First-principles data

Zr3PdAu5Al3 [Imm2]
functional: PET-OMAD-S (machine-learned potential)
remark: doubtful: the cell and its end members may not have kept one structure
energy of mixing ΔE_mix (reference states: ZrAu2Al and ZrPd2Al, both in space group Fm-3m): -4.047 meV atom⁻¹